DFT results

Q: What does optB86b-vdW give for Ba8O7 [Fm-3m]?
A: The calculated density is 5.96 g/cm³, the ΔE vs. competing phases is 48 meV per atom and the electronic density of states at the Fermi level N(EF) is 0.22 per eV per atom.

Task: estimate the r2SCAN+rVV10 result for Sc2SbTe [R-3m, No. 166].
Answer: calculated density 5.59 g/cm³, ΔE vs. competing phases 34 meV per atom, cohesive energy of the solid 4.68 eV/atom and electronic density of states at the Fermi level N(EF) 0.52 per eV per atom

Task: estimate the r2SCAN+rVV10 result for ZnTaO3 [P-1, No. 2].
Answer: calculated density 7.20 g/cm³, ΔE vs. competing phases 143 meV per atom and cohesive energy of the solid 6.13 eV/atom

Q: What does r2SCAN give for ZrNbRh6 [Fm-3m, No. 225]?
A: The calculated density is 11.25 g/cm³, the ΔE vs. competing phases is -1 meV per atom, the cohesive energy of the solid is 6.26 eV/atom and the electronic density of states at the Fermi level N(EF) is 0.59 per eV per atom.